We ran DFT-r2SCAN on La2CoZnN in P4/mmm, tetragonal and found that its mean Bader charge (La) is 1.35 e, its mean Bader charge (Co) is -0.02 e, its mean Bader charge (Zn) is -1.09 e and its mean Bader charge (N) is -1.60 e.

When Y6CN2 in C2/m, monoclinic is calculated with r2SCAN+rVV10, the mean Bader charge (Y) is 1.11 e, the mean Bader charge (C) is -2.40 e and the mean Bader charge (N) is -2.06 e.

When Ba3Pt2Zn4 in C2/m, monoclinic is calculated with DFT-r2SCAN, the mean Bader charge (Ba) is 1.18 e, the mean Bader charge (Pt) is -1.37 e and the mean Bader charge (Zn) is -0.20 e.

We ran r2SCAN+rVV10 on La2Te5 in Cmcm and found that its mean Bader charge (La) is 1.69 e and its mean Bader charge (Te) is -0.67 e.

We ran r2SCAN+rVV10 on CaY3Bi4 in P2/c, monoclinic and found that its mean Bader charge (Ca) is 1.39 e, its mean Bader charge (Y) is 1.70 e and its mean Bader charge (Bi) is -1.62 e.

When In8Ga2Bi in C2/m, monoclinic is calculated with DFT-r2SCAN, the mean Bader charge (In) is 0.08 e, the mean Bader charge (Ga) is -0.19 e and the mean Bader charge (Bi) is -0.24 e.

When MgZrIr2 in P4/mmm, tetragonal is calculated with DFT-r2SCAN, the mean Bader charge (Mg) is 1.62 e, the mean Bader charge (Zr) is 1.79 e and the mean Bader charge (Ir) is -1.71 e.

We ran DFT-r2SCAN on Ni3PdCu in C2/m, monoclinic and found that its mean Bader charge (Ni) is 0.08 e, its mean Bader charge (Pd) is -0.36 e and its mean Bader charge (Cu) is 0.12 e.

When RbSiH in P21/m, monoclinic is calculated with r2SCAN+rVV10, the mean Bader charge (Rb) is 0.74 e, the mean Bader charge (Si) is 0.02 e and the mean Bader charge (H) is -0.76 e.

We ran r2SCAN+rVV10 on C6H8F5NS in P-1, triclinic and found that its mean Bader charge (C) is 0.17 e, its mean Bader charge (H) is 0.16 e, its mean Bader charge (N) is -1.38 e, its mean Bader charge (S) is 2.44 e and its mean Bader charge (F) is -0.67 e.

When Ca3AlP3 in P-1, triclinic is calculated with r2SCAN+rVV10, the mean Bader charge (Ca) is 1.44 e, the mean Bader charge (Al) is 2.14 e and the mean Bader charge (P) is -2.15 e.

When HgBiSb in I4mm is calculated with r2SCAN+rVV10, the mean Bader charge (Hg) is -0.04 e, the mean Bader charge (Bi) is 0.08 e and the mean Bader charge (Sb) is -0.04 e.